Formula	System	Functional	Remark	Result
Ti interface diffusion at the Cu(111) ∥ β-Si3N4(0001) CSL interface	matched at 9:1 surface cells, rotated by 0°, Si3N4 strained by -0.3% and -0.3%	DFT-PBEsol	the same calculation in r2SCAN missed its lab check; an idealized interface; may depend on the cell's width	activation energy in the easiest direction minus the bulk's -0.41 eV; activation energy in the easiest direction minus the bulk's, plus the segregation energy -1.14 eV
Re diffusion along the Σ11 (113)[1-10] symmetric tilt grain boundary in fcc Ir	-	DFT-PBEsol	the same calculation in r2SCAN missed its lab check; not relaxed in its magnetic state	activation energy in the easiest direction minus the bulk's -2.14 eV; activation energy in the easiest direction minus the bulk's, plus the segregation energy -2.19 eV
Mg diffusion along the coincidence interface of Cu(111) with Ti(0001)	matched at 4:3 surface cells, rotated by 30°, Ti strained by -0.6% and -0.6%	RPBE	the same calculation in r2SCAN missed its lab check; an idealized interface; may depend on the cell's width	activation energy in the easiest direction minus the bulk's -0.15 eV; activation energy in the easiest direction minus the bulk's, plus the segregation energy -0.21 eV
W self-diffusion along the coincidence interface of W(001) with TiN(001)	matched at 8:9 surface cells, rotated by 45°, TiN strained by -0.2% and -0.2%	DFT-PBEsol	the same calculation in r2SCAN missed its lab check; an idealized interface; may depend on the cell's width; the path in the bulk is nearly flat, and its top is unsure	activation energy in the easiest direction minus the bulk's -1.72 eV
Mn diffusion along the Σ11 (332)[1-10] symmetric tilt grain boundary in fcc Cu	-	DFT (r2SCAN)	this method missed its lab check; may depend on the cell's width	activation energy in the easiest direction minus the bulk's -0.70 eV; activation energy in the easiest direction minus the bulk's, plus the segregation energy -0.94 eV